DFT results

formula; case; functional; remark; σ_xx of the identically strained bulk (x ∥ 5.16 Å in-plane lattice vector, tensile > 0) [GPa]; bulk stress σ_yy at the same strain (y in-plane and perpendicular to the 5.16 Å cell edge, tension positive) [GPa]; absolute off-diagonal in-plane stress σ_xy of the equally strained bulk crystal (x ∥ 5.16 Å lattice vector) [GPa]; σ_surf along the 5.16 Å cell vector (tension-positive convention) [N/m]; surface stress in the in-plane direction orthogonal to the 5.16 Å edge of the surface cell (positive values tensile) [N/m]; magnitude of the shear component of the surface stress along the 5.16 Å axis [N/m]
substrate-free HfO2 film 8 cation layers thick, cut parallel to the (011) plane of the monoclinic P21/c crystal; ε_xx = ε_yy = +1.5%, clean slab; r²SCAN+rVV10; not checked against measurements; 4.92; 4.93; 0.59; -2.64; 1.31; 0.39
substrate-free ZrO2 film 8 cation layers thick, cut parallel to the (-101) plane of the monoclinic P21/c crystal; ε_xx = ε_yy = -1.5%, clean slab; r²SCAN+rVV10; not checked against measurements; -4.70; -5.37; 0.03; 1.71; 5.42; 0.01